formula  system  functional  remark  EB(Ti 2p3/2) (adsorbate-free surface E_vac = 0, calibrated to one experimental line) [eV]
bare rutile-phase TiO2 (110) substrate  surface Ti atom (bonded to 5 O, and to O of the adsorbate; 1.0 Å below the adsorbate-free surface's top heavy atom) beside the adsorbed product of the step H2O → OH* + H* (H2O dissociates at a bond to H), adsorption density 0.87 nm⁻²  HSE06 ΔSCF on r2SCAN+rVV10 geometries  its calibration, in a metal, may not carry over; the product may have lower forms; less sure, as electrons probably drifted into a level that the hole pulls down; less sure for a transition metal in a compound  464.36